First-principles data

MoReS$_{3}$Se (#31), atomically thin sheet, layer count 1 / PBE+D3(BJ) / density of states within about 0.2 eV of the Fermi energy: 0.510 states/eV per atom
W$_{2}$Ni$_{3}$Si Laves phase, (10-10) surface, 4.1 Å slab / DFT (r2SCAN) (remark: doubtful: it includes the strain energy of another functional's geometry) / γ$_{surf}$: 3.10 J/m²
ordered Ba$_{0.5}$Ca$_{0.5}$F$_{2}$ (#166) / PBE0@PBE / calculated VBM–CBM gap: 9.39 eV
InGaAsSb (Pmm2), Al substituting for Ga, 1 in 8 / DFT (PBEsol) (remark: doubtful) / substitution energy: -0.13 eV
ordered Cd$_{0.5}$Zn$_{0.5}$SnO$_{3}$ (#146) / DFT (r2SCAN) / electron effective mass: 0.21 m_0
SnPb$_{5}$C$_{2}$Ge$_{4}$ (#5) / PET-OMAD-S (machine-learned potential) / isotropic shear modulus μ (Hill approximation): 19.10 GPa / polycrystalline Young's modulus (Hill): 50.88 GPa / max. Γ phonon freq. (computed cell): 444.1 cm^-1 / Sn$_{3}$CGe$_{2}$–Pb$_{3}$CGe$_{2}$ mixing energy (I-4m2 endmembers as reference): -3.988 meV per atom
Si$_{2}$GeN$_{4}$ (#11), (0 1 0) surface, 6.0 Å slab / DFT (PBEsol) (remark: doubtful: it includes the strain energy of another functional's geometry) / γ$_{surf}$: 2.44 J/m²
AgAlO$_{2}$ (silver aluminate) (#194), fluorine replacing oxygen, 1 in every 16 substituted / DFT (PBEsol) / cell length a: 2.878 Å / c-axis lattice parameter: 12.45 Å / avg. dopant–NN distance (4 neighbors): 2.090 Å / relative change in volume per atom: 1.928 %